With HSE06, we obtain for tetragonal Ba1 In1 Mg1 Pt2 [I-4m2, #119] a calculated band gap of 0.00 eV.
With DD-r²SCANH+SOC, we obtain for Na2CaZnF6 [Fm-3m] a calculated band gap of 10.59 eV.
Calculations on tetragonal Ag1 Cu1 Mg1 Sn1 Te4 [I-4, #82] (+2% uniaxial strain along [001]) with B3PW91 yield a calculated band gap of 1.08 eV.
Calculations on tetragonal Au2 Y1 [I4/mmm, #139] (on the lattice of HfAu2) with LDA yield a calculated band gap of 0.00 eV.
Calculations on tetragonal Co1 Ir5 [P4/mmm, #123] with optPBE-vdW yield a calculated band gap of 0.00 eV.
Calculations on rhombohedral Be1 Li1 P1 [R-3m, #166] with PBEsol+D3(BJ) yield a calculated band gap of 0.84 eV.
Calculations on rhombohedral Ga1 P3 [R-3m, #166] with optPBE-vdW yield a calculated band gap of 0.00 eV.
With PBEsol, we obtain for tetragonal ordered Cd$_{0.25}$Hg$_{0.75}$Te [P-4m2, #115] a calculated band gap of 0.00 eV.
With HSE06+D3(BJ), we obtain for rhombohedral Br6 Ti1 Y1 [R3, #146] (remark: doubtful) a calculated band gap of 2.51 eV.
With HSE12s, we obtain for tetragonal F1 Na1 Pb1 Te1 [P4/nmm, #129] (at 6 GPa) a calculated band gap of 1.71 eV.
With HSE06, we obtain for cubic Au1 Mo1 Zr2 [Fm-3m, #225] (on the lattice of Ti2MoAu) a calculated band gap of 0.00 eV.
With HSE06, we obtain for hexagonal CsMgBr3 (cesium magnesium bromide) [P63/mmc, no. 194] (same cell size and shape as CsMgI3) a calculated band gap of 4.82 eV.
Calculations on trigonal Al1 Bi2 Ga3 P2 [P3m1, #156] with HSE06 yield a calculated band gap of 0.00 eV.
Calculations on tetragonal Cu1 Pt2 W1 [P4/mmm, #123] (+0.75% biaxial strain in the (100) plane) with HISS+SOC yield a calculated band gap of 0.00 eV.
Calculations on tetragonal LiAlS$_{2}$ (lithium aluminum disulfide) [I-42d, #122] with B3LYP yield a calculated band gap of 5.20 eV.
Calculations on cubic ordered Rb$_{1.75}$Li$_{0.25}$O [P-43m, #215] with PBEsol yield a calculated band gap of 1.42 eV.